| Compound | Space group | System | Method | Remark | Result |
|---|---|---|---|---|---|
| trigonal nickel monoaluminide | P-3m1 | neutral O interstitial defect (O_i), 54-atom cell | DFT-LDA | - | DOS within ~0.4 eV of E_F 1.115 states/eV per atom; electron spin polarization in an energy window around E_F -0.55 %; cell spin magnetic moment 0.149 Bohr magnetons; largest atomic spin magnetic moment 0.014 Bohr magnetons |
| orthorhombic SrAs (100) surface | Immm | 11.4 Å film | rev-vdW-DF2 | doubtful: it includes the strain energy of another functional's geometry | γ_surf 0.77 J/m² |
| triclinic Pd2BiO4 | P-1 | Pb replacing Pd (Pb_Pd) (site 3 of 4), 1 in 8 | r²SCAN+SOC | doubtful: it includes the strain energy of another functional's geometry | substitution energy E_sub -0.07 eV |
| monoclinic Rb2Li2PbO4 (010) surface | C2/m | 3.4 Å film | HSE06 hybrid DFT | - | valence band maximum below the vacuum level 4.62 eV |